DFT results

Compound & Symmetry & Case & Method & E$_f$ [eV] \\
\hline
Sr2IrCoSi2 & P-4m2 & neutral Ir-on-Si antisite, 24-atom cell, from the pure elements & r²SCAN & 3.05 \\